crystal & method & remark & result \\
\hline
PtTeSe/WSe$_{2}$ vdW heterojunction & HSE06 with r2SCAN's spin-orbit shift & - & calculated bandgap of WSe$_{2}$ 1.72 eV; calculated bandgap of PtTeSe 1.13 eV \\
WSSe/WTeSe vdW heterojunction & HSE06 with r2SCAN's spin-orbit shift & - & calculated bandgap of WTeSe 1.49 eV; calculated bandgap of WSSe 1.90 eV \\
WSTe/BiTeCl vdW heterojunction & HSE06 with r2SCAN's spin-orbit shift & unreliable, as it has next to no gap & calculated bandgap of BiTeCl 1.54 eV; calculated bandgap of WSTe 1.65 eV \\
PtSTe/BiBrTe vdW heterojunction & HSE06 with r2SCAN's spin-orbit shift & - & calculated bandgap of BiBrTe 1.41 eV; calculated bandgap of PtSTe 1.23 eV \\
Bi$_{2}$Te$_{3}$/HfNBr vdW heterojunction & HSE06 with r2SCAN's spin-orbit shift & - & calculated bandgap of HfNBr 2.97 eV \\
PtTe$_{2}$/WSeTe vdW heterojunction & HSE06 with r2SCAN's spin-orbit shift & - & calculated bandgap of WSeTe 1.49 eV; calculated bandgap of PtTe$_{2}$ 0.646 eV \\
WSSe on HfSe2 & HSE06 with r2SCAN's spin-orbit shift & - & calculated bandgap of HfSe$_{2}$ 1.13 eV; calculated bandgap of WSSe 1.90 eV \\
phosphorene/WS$_{2}$ vdW heterojunction & HSE06 with r2SCAN's spin-orbit shift & - & calculated bandgap of WS$_{2}$ 2.04 eV; calculated bandgap of phosphorene 1.55 eV \\